crystal	space group	functional	energy of mixing from Sn3Ge2 and Sn3Si2 in the Cm structure [meV/atom]
ordered Sn0.6Si0.2Ge0.2	Pm	r2SCAN meta-GGA	2.303